Within DFT (r2SCAN), oxygen interstitial at the 30-degree Si-core basal-plane Shockley partial in SiC (space group P63mc, no. 186) (4H polytype, Burgers vector 1/3⟨1-100⟩, line along ⟨11-20⟩, glide plane (0001), core structure: glide set, with its core atoms paired along the line, one defect per 12.3 Å of line) is found to have a distance from O to its nearest atom (at the core, charge 0) of 1.57 Å, a Löwdin charge of O (at the core, charge 0) of -0.85 e, a distance of its best site from the core's centre (charge 0) of 0.4 Å and an excess Voronoi volume of its best site in the clean core (charge 0) of 3.7 %.
Within DFT (r2SCAN), O-on-As substitution at the Ga-core perfect 60° dislocation of GaAs (space group F-43m, no. 216) (Burgers vector 1/2⟨110⟩, line along ⟨110⟩, glide plane (111), core structure: glide set, with a 5/7 ring and a single period, one defect per 16.0 Å of line) is found to have a distance from O to its nearest atom (in the bulk, charge +1) of 2.01 Å and a Löwdin charge of O (in the bulk, charge +1) of -0.67 e.